| Compound | Space group | Case | Method | Remark | Result |
|---|---|---|---|---|---|
| abstraction reaction Hf(CH₃O)₄ + F → Hf(CH₃O)₃(HCHO) + HF in the gas phase | - | - | ωB97X-D3(BJ) | - | d(C-H) for the reacting bond of reactant 1 1.10 angstrom; C–H Mayer bond order in the first reactant (reacting bond) 0.98; Hirshfeld atomic charge on hafnium in reactant 1 0.88 e; Hirshfeld atomic charge of the carbon at the reaction centre in the first reactant -0.03 e |
| Ge(111):H (1 H per top Ge) | - | etch step (*Ge)2GeH2 → the surface without it + GeH2(g) (GeH2 leaving; once the site has reacted with 1 H2), 1.25 nm² cell | HSE06-D3(BJ)//r²SCAN+rVV10 | includes the relief of any strain from the step before; its k-points omit Γ, so the gap may be too wide | calculated electronic gap of the thin product slab (surface states included, no gas-phase products present) 0.59 eV; highest occupied orbital energy ε_HOMO of the slab relative to E_vac (post-step, any volatile product removed) -4.89 eV; E_LUMO of the reacted slab (E_vac = 0, any gas product removed) -4.30 eV |
| CO2 adsorbed on bare InP(110) | - | coverage 0.68 per nm², intact | r²SCAN+rVV10 | - | Q_Bader(adsorbate), net -0.05 e; vacuum energy level shift on adsorption -0.11 eV |
| aqueous Si-N acid hydrolysis of Si(NH₂)₃-NH₂ (SiN cluster model) with H₃O⁺ | - | 2 further explicit waters, etchant at 1 mol/L, associative path | ωB97M-V/SMD//B3LYP-D4 | this method missed its lab check | electronic energy change on forming the reactant complex from the isolated reactants -97.6 kJ mol⁻¹; E_el(TS1, Si-O formation) − E_el(separated reactants) -85.4 kJ mol⁻¹; ΔE_el (separated reactants → INT1 adduct) -103.4 kJ mol⁻¹; electronic energy of the transition state involving 3 hydrogen transfers (TS2) referenced to the infinitely separated reactants -79.6 kJ mol⁻¹; electronic energy of the adduct intermediate IM2 with respect to the separated reactants -180.1 kJ mol⁻¹; E_elec(TS3, Si–N cleavage) − ΣE_elec(isolated reactants) -129.4 kJ mol⁻¹ |
| 4H-SiC | P6₃mc | Ruᵢ center, 4H polytype, charge -1, spin 1/2, about C1 symmetry, nucleus: Si with 3 C at 1.85 to 1.96 Å and 1 Ru at 2.16 Å, 2.16 Å from the atom with the most spin | HSE06 | the isotropic part lacks core polarization | isotropic hyperfine constant a(²⁹Si) -32.4 MHz; anisotropic HF interaction constant b for ²⁹Si (defined by A∥ = a + 2b) -4.95 MHz |
| zincblende GaAs | - | (N_As–Ga_As) defect complex, charge -2, atom: Ga with 4 Ga at 2.36 to 2.40 Å, part of the defect | HSE06 ΔSCF on r²SCAN geometries | such values missed their lab check, which had only other elements; one k-point can split like atoms by about 0.3 eV | change in gallium 2p binding energy from its perfect-crystal value -2.24 eV |
| HfN | Fm-3m | He trapped at a vacancy of N, He next to 3 Hf and 3 N | r²SCAN | - | ħω_min of the three He normal modes (frozen host) 52 meV; He LVM energy (middle of 3 modes, fixed host) 81 meV; highest vibrational mode energy ħω of He (host atoms fixed) 81 meV |
| antiferrodistortive SrTiO₃ | - | Ir_Ti center, charge 0, spin 1/2, about C1 symmetry, nucleus: Ti with 6 O at 1.88 to 2.03 Å, 3.91 Å from the atom with the most spin, mean of 2 alike | DD-PBE0 on HSE06 geometries | not checked against measurements; some of the distortion may be the host's own | nuclear quadrupole coupling constant C_Q of ⁴⁷Ti -6.23 MHz |
| B1 PbS | - | Feᵢ center | r²SCAN+rVV10 with HSE06 band edges | a lower state may be missing; spin-orbit coupling matters here, and is left out; less sure for a partly filled d or f shell; this method missed its lab check | (2+/1+) level relative to the valence band maximum 0.68 eV; (2+/1+) level's depth below the conduction band minimum 0.12 eV |
| Rh(111) (clean surface) | - | ordered monolayer of the thiol C11H24S (R-SH → RS* + ½ H2, R = undecyl) | rev-vdW-DF2 | this kind of calculation missed its lab check | coverage Γ of lowest E per molecule (tested at 4.02, 4.6 and 5.36) 4.02 molecules/nm² |
| α-Al₂O₃ | R3̄c | (Mg_Al–C_Al) defect complex, charge +2, spin 1, about C1 symmetry, nucleus: O with 4 Al at 1.86 to 2.03 Å, 2.5 Å from the atom with the most spin | r²SCAN on HSE06 geometries | - | Voronoi spin population of the atom 0.124 electrons |
| Ti2AlC | P63/mmc | Au on Ti's site | RPBE on r²SCAN geometries | not checked against measurements | defect formation energy of dissolved Au, chemical potentials fixed by bulk Au and bulk Ti 3.04 eV |
| amorphous GaZnO_x (Ga/Zn = 1/1) | - | O atom (bonded to 2 Ga and 1 Zn at 1.85 to 2.07 Å), defect-free, quenched sample 3 | r²SCAN with semicore states | such values missed their lab check; a learned potential made the glass | ¹⁷O NMR quadrupolar coupling parameter C_Q 4.70 MHz |
| O_i near the a-Al₂O₃/a-InGa₃Zn₂O₈ interface | - | 0.2 Å into the amorphous InGa3Zn2O8 from interface 1, bonded to 1 O at charge +2, bonded to 2 Ga + 2 Zn at charge -2 | HISS | one site in one model; a metastable level in HSE06; its depth differs with its charge; the same calculation in HSE06 missed its lab check | -1/-2 CTL referenced to the VBM of amorphous InGa₃Zn₂O₈ 2.19 eV |
| migration of interstitial N along the Σ5 (310) symmetric tilt grain boundary about [001] in CsCl-structured NiAl | - | - | RPBE | not checked against measurements | energy change on moving the defect from bulk NiAl to the boundary (negative if energetically favourable) -1.25 eV |
| amorphous InGaO_x (In/Ga = 1/1) | - | In atom (with a share of the trapped electrons; neighbours O at 2.15, 2.17, 2.18 and 2.23 Å; nearest metal In at 2.96 Å; 3.28 Å from the defect) at interstitial H (charge -1; as a hydroxyl; nearest metals Ga at 2.4 Å, In at 2.5 Å, In at 2.6 Å, Ga at 3.1 Å and In at 3.2 Å) | HSE06 on r²SCAN geometries | such values missed their lab check, which had only other elements; a learned potential made the glass; metals trap two of the electrons, and in HSE06 such forms are almost never as stable as charge +1; includes a lasting rearrangement of the glass | ¹¹⁵In nuclear quadrupole coupling constant (C_Q) 193 MHz; η (EFG) 0.27 |
| the reaction Al(iPr-amd)I2* → Al(iPr-amd)I* + I* on Al/Cu-terminated η2-CuAl(001) (axes b < c < a) | - | iPr-amd: N,N'-diisopropylacetamidinate | harmonic transition-state theory on RPBE//rev-vdW-DF2 | no saddle, as the path falls straight to the products | log10 of the forward rate coefficient in s⁻¹ at 200 °C 12.0; log10 of the forward rate coefficient in s⁻¹ at 300 °C 12.1; log10 of the forward rate coefficient in s⁻¹ at 400 °C 12.1; 300 °C reverse rate constant per site at unit coverages, log10(k/s⁻¹) 11.7; log10 of the reactive sticking coefficient at 300 °C -9.0 |
| (0001) face of beta-Si₃N₄ carrying 6.0 NH₂ sites and 6.0 NH sites per nm² | - | band of the bend of NH bonded to two Si (mixed with the antisymmetric Si-N stretch of NH bonded to two Si; the 2nd highest in wavenumber of 3 such; one mode per cell) at the reacting site after the step N-H* + B2H6 → N-B2H5* + H2, 1.5 nm² cell | PBEsol | not checked against measurements; the product may have lower forms; rough, from few k-points | sum of the two in-plane components of the infrared intensity per cell 310 km/mol |
| SiHMe3 adsorbed on bare GaN(10-10) | - | coverage 1.01 per nm², intact | ωB97M-V//r²SCAN+rVV10 | not checked against measurements; at best metastable, as a reacted form is lower in r2SCAN+rVV10 | adsorption energy E_ads (negative = exothermic) -0.92 eV |
| substitutional B on the Zr site in amorphous Zr₄₁Si₁₁N₄₈ | - | mean over sites | r²SCAN | not checked against measurements; a learned potential made the glass; some hops don't start from their lowest state; sites were chosen for an easy hop of the host's atom | barrier to jump into a neighbouring Zr vacancy 1.27 eV |
| amorphous In-Ga-Zn oxide (In:Ga:Zn = 3:2:1) | - | O atom (neighbours Zn at 1.86 Å (which has 4 O), In at 2.07 Å (5 O), In at 2.09 Å (5 O); 1.98 Å from the defect) at an O vacancy (charge +2; the missing O was bonded to 2 In, 1 Ga and 1 Zn; nearest metals In at 2.5 Å, Zn at 2.5 Å, In at 2.6 Å, Ga at 3.1 Å and Ga at 3.1 Å) | HSE06 on r²SCAN geometries | such values missed their lab check; a learned potential made the glass | ¹⁷O NMR quadrupolar coupling parameter C_Q 5.34 MHz; η (EFG) 0.32 |
| short-circuited Mo(110)/wurtzite Al₀.₆₇Sc₀.₃₃N(0001)/Mo(110) capacitor | - | 8 cation planes thick, ordered alloy with zigzag chains of the rarer cation, bcc Mo strained to fit the film, single domain, with 1/3 O added for each outermost cation at its top interface, polarized away from the top interface | TASK on r²SCAN+rVV10 geometries | not checked against measurements; an interface reacted | out-of-plane electric field E_film (negative if opposed to the polarization P) -0.2 MV/cm |
| Ir | Fm-3m | randomly placed Sb atoms on Ir sites, 12.0 per 100 lattice sites, atoms at rest, averaged over directions | r²SCAN + Kubo-Greenwood on PBEsol geometries | - | residual resistivity ρ_0 60.2 uOhm cm; ratio of residual resistivity ρ_0 to defect content 5.0 μΩ cm per % of sites |
| Ru(0001), with a quarter layer of O in hcp hollows (2×2) | - | C atom (in CH3O; bonded to 3 H and O) of the adsorbed product of the step MeOH → OMe* + H* (MeOH dissociates at a bond to H), coverage 0.99 per nm² | r²SCAN+rVV10 | the product may have lower forms | d(C–H) 1.09 angstrom; d(C–O) 1.43 angstrom; Δz above the uppermost heavy atom of the adsorbate-free surface 1.8 angstrom |